Computed values

At the HSE06 on r2SCAN geometries level, an In atom (bonded to 5 O; 3.28 Å from the defect) at an O vacancy holding two H (charge 0; as two H on metals; the missing O was bonded to 3 In and 1 Ga; nearest metals Ga at 1.9 Å, In at 2.3 Å, In at 2.4 Å, In at 2.8 Å and Zn at 3.3 Å) in low-density a-InGaZnO4 model with ρ = 5.53 g·cm⁻³ (remark: such values missed their lab check, which had only other elements; a learned potential made the glass; includes a lasting rearrangement of the glass) shows a ¹¹⁵In quadrupolar coupling constant C_Q of 178 MHz. According to r²SCAN, an In atom (bonded to 5 O and 1 H; to 6 O without the defect; 2.12 Å from the defect) at an O vacancy holding one H (charge -1; as H on metal; the missing O was bonded to 1 In and 3 Zn; nearest metals Zn at 2.0 Å, Zn at 2.2 Å, In at 2.2 Å, Zn at 2.4 Å and Zn at 3.2 Å) in amorphous In-Ga-Zn-O (In:Ga:Zn = 2:1:3) (remark: such values missed their lab check, which had only other elements; a learned potential made the glass; it may ionize in a larger cell; metals trap two of the electrons, and in HSE06 such forms are almost never as stable as charge +1) has a ¹¹⁵In quadrupolar coupling constant C_Q of -175 MHz and a η (EFG) of 0.65. At the r²SCAN level, an In atom (bonded to 6 O; 2.69 Å from the defect) at interstitial H (charge -1; as a hydroxyl; nearest metals Ga at 2.3 Å, In at 2.7 Å, In at 2.8 Å, In at 3.1 Å and Ga at 3.2 Å) in amorphous In-Ga-Zn-O (In:Ga:Zn = 2:3:1) (remark: such values missed their lab check, which had only other elements; a learned potential made the glass; it may ionize in a larger cell; metals trap two of the electrons, and in HSE06 such forms are almost never as stable as charge +1) shows a ¹¹⁵In quadrupolar coupling constant C_Q of -187 MHz and a η (EFG) of 0.32. At the LAK on r2SCAN geometries level, an In atom (bonded to 5 O at 2.08 to 2.46 Å) in amorphous ternary oxide containing indium and gallium in a mole ratio of 2 to 1 (pristine structure from quench run 4) (remark: such values missed their lab check, which had only other elements; a learned potential made the glass) shows a ¹¹⁵In quadrupolar coupling constant C_Q of -186 MHz. At the r2SCAN with semicore states level, an In atom (bonded to 5 O at 2.11 to 2.19 Å) in amorphous In-Ga-Zn-O (In:Ga:Zn = 5:1:6) (pristine structure from quench run 5) (remark: such values missed their lab check, which had only other elements; a learned potential made the glass) shows a ¹¹⁵In quadrupolar coupling constant C_Q of 203 MHz. According to r²SCAN, an In atom (bonded to 5 O; 3.28 Å from the defect) at interstitial H (charge +1; as a hydroxyl; nearest metals In at 2.6 Å, Zn at 2.7 Å, In at 2.7 Å, Ga at 2.7 Å and In at 3.0 Å) in amorphous In-Ga-Zn-O (In:Ga:Zn = 2:1:2) (remark: such values missed their lab check, which had only other elements; a learned potential made the glass) has a ¹¹⁵In quadrupolar coupling constant C_Q of -165 MHz and a η (EFG) of 0.49. At the LAK on r2SCAN geometries level, an In atom (bonded to 5 O; 3.64 Å from the defect) at an O vacancy holding two H (charge +2; as one H on metal and a hydroxyl; the missing O was bonded to 2 In and 2 Ga; nearest metals Ga at 1.8 Å, In at 2.4 Å, Ga at 2.4 Å, In at 2.4 Å and Ga at 3.4 Å) in amorphous ternary oxide containing indium and gallium in a mole ratio of 3 to 1 (remark: such values missed their lab check, which had only other elements; a learned potential made the glass) shows a ¹¹⁵In quadrupolar coupling constant C_Q of 155 MHz. At the r²SCAN level, an In atom (bonded to 6 O; 3.41 Å from the defect) at interstitial H (charge -1; as a hydroxyl; nearest metals Zn at 2.4 Å, In at 2.6 Å, Ga at 2.6 Å, In at 2.7 Å and In at 2.9 Å) in amorphous In-Ga-Zn oxide (In:Ga:Zn = 3:1:1) (remark: such values missed their lab check, which had only other elements; a learned potential made the glass; metals trap two of the electrons, and in HSE06 such forms are almost never as stable as charge +1; includes a lasting rearrangement of the glass) shows a ¹¹⁵In quadrupolar coupling constant C_Q of 340 MHz and a η (EFG) of 0.62. According to HSE06 on r2SCAN geometries, an In atom (neighbours O at 2.03, 2.14, 2.17, 2.21 and 2.61 Å; H at 1.85 Å; nearest metal In at 3.20 Å; 1.85 Å from the defect) at an O vacancy holding two H (charge 0; as two H on metals; the missing O was bonded to 3 Ga; nearest metals Ga at 1.6 Å, Ga at 2.1 Å, Ga at 2.4 Å, In at 3.3 Å and Ga at 3.4 Å) in amorphous ternary oxide containing indium and gallium in a mole ratio of 1 to 1 (remark: such values missed their lab check, which had only other elements; a learned potential made the glass; includes a lasting rearrangement of the glass) has a ¹¹⁵In quadrupolar coupling constant C_Q of -278 MHz and a η (EFG) of 0.46. According to LAK on r2SCAN geometries, an In atom (with a share of the trapped electrons; neighbours O at 2.13, 2.18, 2.31, 2.39 and 2.46 Å; nearest metal Zn at 2.77 Å; 3.63 Å from the defect) at interstitial H (charge -1; as a hydroxyl; nearest metals Zn at 2.4 Å, Zn at 2.4 Å, Zn at 2.5 Å, Zn at 2.8 Å and In at 2.9 Å) in amorphous In-Ga-Zn-O (In:Ga:Zn = 1:1:2) (remark: such values missed their lab check, which had only other elements; a learned potential made the glass; it may ionize in a larger cell; metals trap two of the electrons, and in HSE06 such forms are almost never as stable as charge +1; includes a lasting rearrangement of the glass) has a ¹¹⁵In quadrupolar coupling constant C_Q of -278 MHz and a η (EFG) of 0.47. According to r2SCAN with semicore states, an In atom (bonded to 5 O at 2.08 to 2.25 Å) in amorphous In-Zn oxide (In:Zn = 1:1) (defect-free, quenched sample 5) (remark: such values missed their lab check, which had only other elements; a learned potential made the glass) has a ¹¹⁵In quadrupolar coupling constant C_Q of -266 MHz. At the LAK on r2SCAN geometries level, an In atom (bonded to 6 O; to 5 O without the defect; 3.51 Å from the defect) at interstitial H (charge -1; as H on metal; nearest metals Ga at 1.7 Å, In at 2.1 Å, Ga at 2.5 Å, Ga at 3.1 Å and Ga at 3.4 Å) in amorphous In-Ga oxide (In:Ga = 1:2) (remark: such values missed their lab check, which had only other elements; a learned potential made the glass; usually not the lowest form at this charge) shows a ¹¹⁵In quadrupolar coupling constant C_Q of -147 MHz.